Formula & System & Functional & Remark & Energy of segregation from the sixth to the first (top) atomic layer at a threefold site, negative when favourable [eV] & Segregation energy from the sixth atomic layer to the third atomic layer, negative if favourable [eV] \\
\hline
2×2 adatom structure of clean Ge(111) & neutral N atom on Ge's site, 1.66 nm² surface cell & r2SCAN+rVV10 & this method missed its lab check; may include the trapping of the dopant's carrier & -1.59 & -0.79 \\